Simulation summary

[r2SCAN+rVV10] GeS4 [No. 1], no spin: D_calc = 2.68 g/cm^3, E_coh = 3.49 eV atom⁻¹
[r2SCAN+U] Mn2O3 (manganese(III) oxide) [No. 15]: D_calc = 5.05 g/cm^3, energy above the convex hull of competing phases = 42 meV per atom; vs experiment: Mn2O3 (Ia-3): density 4.82 g/cm³ (specific gravity)
[r²SCAN] In9B [No. 194]: D_calc = 6.52 g/cm^3, E_coh = 2.65 eV atom⁻¹, DOS(EF) = 0.39 per eV per atom
[r2SCAN+U] Tl2NiGeO5 [No. 2]: D_calc = 8.01 g/cm^3
[r²SCAN] CrNb12O12 [No. 229]: D_calc = 7.36 g/cm^3, energy above the convex hull of competing phases = 143 meV per atom, E_coh = 6.58 eV atom⁻¹, DOS(EF) = 0.39 per eV per atom
[r²SCAN] Mg3InN3 [No. 194]: D_calc = 4.38 g/cm^3, energy above the convex hull of competing phases = 92 meV per atom, E_coh = 3.72 eV atom⁻¹
[optB86b-vdW] SbBrCl3 [No. 1]: D_calc = 3.32 g/cm^3, energy above the convex hull of competing phases = 57 meV per atom
[r²SCAN] BiNbO4 [Cc]: D_calc = 5.56 g/cm^3, energy above the convex hull of competing phases = 112 meV per atom; vs experiment: BiNbO4 (phase not stated): density 7.297 g/cm³ (from XRD lattice parameters)
[r2SCAN+U] WMoO4 [Pmc21]: D_calc = 7.35 g/cm^3, energy above the convex hull of competing phases = 120 meV per atom
[r²SCAN] LaMg3AlN4 [I41/a], no spin: D_calc = 4.23 g/cm^3, E_coh = 4.73 eV atom⁻¹
[r²SCAN] BaTa3GaN [No. 63]: D_calc = 9.93 g/cm^3, energy above the convex hull of competing phases = 99 meV per atom, E_coh = 6.17 eV atom⁻¹, DOS(EF) = 0.53 per eV per atom
[r²SCAN] Sr3Y2Sb4 [No. 26]: D_calc = 4.95 g/cm^3, energy above the convex hull of competing phases = 38 meV per atom, E_coh = 3.93 eV atom⁻¹, DOS(EF) = 0.06 per eV per atom
[r2SCAN+rVV10] MnGaAlTe3Se [No. 156]: D_calc = 5.14 g/cm^3, energy above the convex hull of competing phases = 73 meV per atom, E_coh = 3.46 eV atom⁻¹, DOS(EF) = 0.07 per eV per atom
[r2SCAN+rVV10] FeIn2Se3S [P-1]: D_calc = 5.43 g/cm^3, energy above the convex hull of competing phases = 16 meV per atom, E_coh = 3.67 eV atom⁻¹, DOS(EF) = 0.04 per eV per atom
[r²SCAN] SrN (strontium mononitride) [No. 12]: D_calc = 3.98 g/cm^3, energy above the convex hull of competing phases = -16 meV per atom
[r²SCAN] Mg2InC [No. 11]: D_calc = 3.63 g/cm^3, energy above the convex hull of competing phases = 52 meV per atom, E_coh = 3.40 eV atom⁻¹, DOS(EF) = 0.31 per eV per atom